Q: What does mTASK give for the (010) surface of Sr2SiO4 (Fddd) (12.7 Å film)?
A: The valence band maximum below the vacuum level is 4.66 eV.

Task: estimate the DFT (PBEsol) result for the (100) surface of MgHg4Se5 (I-4m2) (8.7 Å film).
Answer: valence band maximum below the vacuum level 5.45 eV

Task: estimate the r2SCAN+D3(BJ) result for a two-dimensional structure of CdCl2 (R-3m, no. 166) (2-layer).
Answer: valence band maximum below the vacuum level 8.35 eV

Q: What does vdW-DF give for a two-dimensional structure of In2Ga2Se3Te (Pm, no. 6) (1L) (remark: doubtful)?
A: The valence band maximum below the vacuum level is 6.04 eV.

Q: What does TASK give for a two-dimensional structure of PbAt2 (R-3m, no. 166) (1L)?
A: The valence band maximum below the vacuum level is 6.23 eV.

Task: estimate the TASK result for the (110) surface of Ba4Bi2S (C2/m, no. 12) (slab thickness = 8.9 Å).
Answer: valence band maximum below the vacuum level 2.61 eV

Task: estimate the PBEsol+D3(BJ) result for the (11-20) surface of InAlPSb (P3m1) (4.2 Å film).
Answer: valence band maximum below the vacuum level 5.24 eV

Q: What does HSEsol give for the (010) surface of Li2PbO3 (C2/c, no. 15) (slab thickness = 4.6 Å)?
A: The valence band maximum below the vacuum level is 6.18 eV.

Task: estimate the r2SCAN meta-GGA result for the (100) surface of HfSi2C3 (Imm2, no. 44) (slab thickness = 9.6 Å).
Answer: valence band maximum below the vacuum level 4.49 eV

Task: estimate the HISS result for the (010) surface of Ag2SiSeTe2 (Cmc21, no. 36) (slab thickness = 7.4 Å).
Answer: valence band maximum below the vacuum level 5.99 eV

Task: estimate the rVV10 result for a two-dimensional structure of BaSeS (Cmcm, no. 63) (2-layer).
Answer: valence band maximum below the vacuum level 4.69 eV

Task: estimate the r2SCAN meta-GGA result for the (001) surface of RbAuCdS2 (Pcca, no. 54) (slab thickness = 7.0 Å).
Answer: valence band maximum below the vacuum level 4.89 eV

Q: What does DFT (PBEsol) give for the (11-20) surface of HgSbP (P3m1, no. 156) (slab thickness = 5.8 Å)?
A: The valence band maximum below the vacuum level is 4.54 eV.

Q: What does rVV10 give for a two-dimensional structure of VPt3S3Se5 (Cm, no. 8) (1L) (remark: doubtful)?
A: The valence band maximum below the vacuum level is 5.39 eV.

Q: What does optPBE-vdW give for the (10-10) surface of RbNiBr3 (P63/mmc, no. 194) (slab thickness = 18.8 Å) (remark: not the ground state)?
A: The valence band maximum below the vacuum level is 5.10 eV.

Q: What does PBEsol+D3(BJ) give for the (11-20) surface of Ba2CdZnO2S2 (P3m1, no. 156) (slab thickness = 6.1 Å)?
A: The valence band maximum below the vacuum level is 4.13 eV.

Task: estimate the HSE06 hybrid DFT result for the (100) surface of MgLa2SiO6 (I4/m) (10.7 Å film).
Answer: valence band maximum below the vacuum level 6.95 eV

Task: estimate the LAK result for the (111) surface of Cs2PoI6 (Fm-3m) (20.3 Å film).
Answer: valence band maximum below the vacuum level 6.08 eV

Task: estimate the DFT (PBEsol) result for the (001) surface of EuI2 (Pnma) (8.2 Å film).
Answer: valence band maximum below the vacuum level 3.61 eV

Q: What does HSE06 hybrid DFT give for the (010) surface of BiInSe3 (Pnma, no. 62) (slab thickness = 4.1 Å)?
A: The valence band maximum below the vacuum level is 6.53 eV.

Task: estimate the HSE06 hybrid DFT result for the (100) surface of Ca2BiF (P4/nmm, no. 129) (slab thickness = 11.6 Å).
Answer: valence band maximum below the vacuum level 3.30 eV

Q: What does TASK give for a sheet of BiSBr (P21/m) (2 layers)?
A: The valence band maximum below the vacuum level is 6.89 eV.

Q: What does r2SCAN meta-GGA give for a neutral tin antisite on the selenium site (2-fold site) in a sheet of Sn3Se3S (supercell of 28 atoms) (remark: doubtful)?
A: The valence band maximum below the vacuum level is 4.65 eV.

Q: What does HSE06 hybrid DFT give for the (100) surface of InGa2As2Sb (Imm2, no. 44) (slab thickness = 8.4 Å)?
A: The valence band maximum below the vacuum level is 5.12 eV.

Task: estimate the HSEsol result for the (11-20) surface of MgBe2P2 (P-3m1, no. 164) (slab thickness = 12.7 Å).
Answer: valence band maximum below the vacuum level 5.07 eV

Q: What does HISS give for the (11-20) surface of LaScO3 (P-6m2, no. 187) (slab thickness = 17.8 Å)?
A: The valence band maximum below the vacuum level is 6.25 eV.

Q: What does HSE06 hybrid DFT give for the (010) surface of TlMnCl3 (Pnma, no. 62) (slab thickness = 5.6 Å)?
A: The valence band maximum below the vacuum level is 7.50 eV.

Q: What does HISS+SOC give for the (010) surface of MgSbSe2I (C2/m, no. 12) (slab thickness = 6.1 Å)?
A: The valence band maximum below the vacuum level is 5.73 eV.

Q: What does r2SCAN meta-GGA give for the (11-20) surface of LaPdAs (P63/mmc, no. 194) (slab thickness = 8.7 Å)?
A: The valence band maximum below the vacuum level is 3.53 eV.

Task: estimate the HSEsol result for the (11-20) surface of CsICl6 (R-3m) (5.0 Å film).
Answer: valence band maximum below the vacuum level 7.75 eV

Task: estimate the r2SCAN meta-GGA result for the (11-20) surface of RbCrSe2 (R-3m, no. 166) (slab thickness = 7.6 Å).
Answer: valence band maximum below the vacuum level 3.62 eV

Task: estimate the r2SCAN+SOC result for the (100) surface of SiGe (Fmmm, no. 69) (13.7 Å thick hydrogen-passivated film).
Answer: valence band maximum below the vacuum level 4.46 eV